Task: estimate the HSE06 result for P on Si's site with added H near the interface of nitrided SiO2 on the polar faces of 4H-SiC (3.3 Å into 4H-SiC from interface 1, Si face (0001) of 4H-SiC against nitrided SiO2) (remark: one site in one model; the passivant doesn't stay bonded at the defect; not checked against measurements).
Answer: energy required to remove the H atom to a free neutral atom at fixed defect charge 0 2.34 eV, E_bind(H) (isolated-atom reference, exothermic positive, EF at midgap of 4H-SiC) 0.75 eV and hydrogen binding energy referenced to the isolated atom in the n-type limit (Fermi energy at the CBM of 4H-SiC, positive if favorable) 2.16 eV

Task: estimate the r2SCAN result for Ca on Ga's site with added H near the interface of Al2O3 on GaN(0001) (depth 3.3 Å in the GaN, Ga-polar (0001) face against Al2O3, interface 1) (remark: one site in one model; its depth differs with its charge; not checked against measurements).
Answer: energy required to remove the H atom to a free neutral atom at fixed defect charge 0 3.86 eV, E_bind(H) (relative to the isolated atom, εF at the VBM of GaN, positive if exothermic) 3.84 eV, binding energy with respect to free atomic hydrogen for a mid-gap Fermi level in GaN (positive means favourable) 3.00 eV and BE w.r.t. free H atom (positive = bound, EF at GaN CB edge) 1.82 eV

Task: estimate the HISS result for carbon on the oxygen site with added hydrogen near the interface of a-SiO2 on a-InGaZnO4 (2.5 Å into the a-InGaZnO4 from interface 2) (remark: one site in one model; includes a wider rearrangement of the stack; an unsure charge correction; the passivant doesn't stay bonded at the defect; not checked against measurements).
Answer: energy required to remove the H atom to a free neutral atom at fixed defect charge +6 2.99 eV, E_bind of H (isolated-atom reference, positive = stable against loss of the atom), EF at the amorphous InGaZnO4 VBM 6.16 eV and binding energy of H relative to a free H atom (positive if bound), Fermi level at midgap of amorphous InGaZnO4 4.38 eV

Task: estimate the HSE06 result for an O vacancy with added H near the interface of Al2O3 on As-terminated In0.5Ga0.5As(001) (5.2 Å into the amorphous Al2O3 from interface 1, the upper As-terminated (001) face of In0.5Ga0.5As against Al2O3) (remark: one site in one model; not checked against measurements).
Answer: energy required to remove the H atom to a free neutral atom at fixed defect charge +1 3.48 eV

Task: estimate the HISS result for an N dangling bond + H, backed by two Si, near the interface of Si3N4 on polar GaN faces (4.6 Å inside the a-Si3N4 layer, measured from interface 2 with the N-face (000-1) of GaN) (remark: one site in one model; a lower structure may be missing; a form with H as a separate proton is probably lower; not checked against measurements).
Answer: energy required to remove the H atom to a free neutral atom at fixed defect charge 0 4.80 eV

Q: What does HSE06 give for an O vacancy with added H near the interface of amorphous ZrO2 on amorphous Al2O3 (0.1 Å into the amorphous Al2O3 from interface 1) (remark: one site in one model; the defect moves or rebonds away from this site; a lower structure may be missing; the passivant doesn't stay bonded at the defect; includes a wider rearrangement of the stack; not checked against measurements)?
A: The E_bind of H (isolated-atom reference, positive = stable against loss of the atom), EF at the amorphous ZrO2 VBM is 5.11 eV and the binding energy of H relative to a free H atom (positive if bound), Fermi level at midgap of amorphous ZrO2 is 2.57 eV.